With HSE06, we obtain for monoclinic O8 Sr1 V4 (space group C2/m) (remark: the magnetic order is undecided) a highest magnetic moment on any atom of 1.49 μB, a volume magnetization μ0M of 0.39 T and a FM stabilisation energy against the most favourable competing order of 0.0 meV per magnetic atom.
Calculations on tetragonal Bi2 O2 Sr5 (space group P4/mmm) with HSE06 yield a calculated smallest direct gap of 1.19 eV.
With r²SCAN+U+rVV10, we obtain for NdCu3Fe4O12 (space group Im-3) a crystal density of 6.19 g/cm^3 and an energy relative to competing phases of 15 meV/atom.
Calculations on hexagonal Ni1 Sb3 Ti5 (space group P6₃/mcm) with r2SCAN (remark: the magnetic order is undecided) yield a net magnetic moment μ of 0.0 μ_B/atom.
Calculations on a (110)-oriented surface of tetragonal Cu1 Fe1 Zn1 (space group P4/nmm) with r2SCAN yield a surface energy per unit area of 1.6 J/m^2.
Calculations on TaReSi (space group Ima2) with r2SCAN yield a crystal density of 14.71 g/cm^3, an energy relative to competing phases of -38 meV/atom, a cohesion energy of 7.27 eV/atom and an electronic density of states at the Fermi level N(EF) of 0.27 per eV per atom.
With r2SCAN, we obtain for tetragonal Co1 Fe6 Ge1 (space group P4/mmm) a net magnetic moment μ of 2.2 μ_B/atom.
With r2SCAN, we obtain for tetragonal Ca1 Gd1 O2 (space group I4₁/amd) an E_form of -3.0 eV/atom.
Calculations on tetragonal Gd1 O4 V2 (space group I4₁/amd) with r2SCAN yield a calculated smallest direct gap of 0.62 eV.
Calculations on orthorhombic As2 Cd1 Sr2 (space group Cmc2₁) with PBEsol yield a crystal density of 5.20 g/cm^3 and an energy relative to competing phases of -71 meV/atom.
With r2SCAN, we obtain for the (011) surface of Y3Au (space group Pnma) a work function of 3.2 eV.
Calculations on hexagonal La2 O9 Si3 (space group P6₃/m) with r²SCAN+rVV10 yield an atomic volume of 14 Å³ per atom.
Calculations on rhombohedral Co4 Ga3 Sn1 (space group R3̄m) with r2SCAN yield an E_form of 0.0 eV/atom.
Calculations on hexagonal Ca6 Mn1 N5 (space group P6₃/mcm) with r2SCAN yield an atomic volume of 17 Å³ per atom.
Calculations on hexagonal Cl1 H1 O1 Sr1 (space group P6₃mc) with r2SCAN yield a net magnetic moment μ of 0.0 μ_B/atom.
Calculations on orthorhombic Fe1 Mn3 (space group Pmmm) with r2SCAN yield a stabilisation energy of non-collinear magnetic order with respect to the lowest-energy collinear order of 0.0 meV per magnetic atom, an energy lowering due to spin noncollinearity with the structure frozen of 0.0 meV per magnetic atom, an energy lowering from the most stable planar or collinear to a non-coplanar spin structure of 0.0 meV per magnetic atom, an energy lowering from the trial's own spin structure to the most stable one found, whether collinear or non-collinear of 0.0 meV per magnetic atom, a net moment per magnetic atom from an unconstrained noncollinear calculation of 1.40 μB and a μ₀M (noncollinearity allowed) of 1.23 T.